Compound; Space group; experiment; Method; Result
Po2Te; P-3m1, No. 164; -; PBEsol; line resistivity at 8 nm linewidth and 300 K (square cross-section, spin-orbit effects included) 45.6 μΩ cm
ThCr2Si2-type Co2LaSi2; I4/mmm, No. 139; -; r2SCAN; "density 6.40 g/cm³; energy above the lowest-energy combination of other phases -67 meV/atom; cohesion energy 5.20 eV per atom; density of states at the Fermi energy 0.58 per eV per atom"
B1 gallium(III) phosphide; -; GaP (sphalerite, F-43m): formation enthalpy = -24.4 kcal/mol, or -0.529 eV/atom (298 K, dissociation pressure); r2SCAN; ΔHf -0.03 eV per atom
Al2Be3Cu; P6_3/mmc, No. 194; -; r2SCAN; calculated band gap 0.00 eV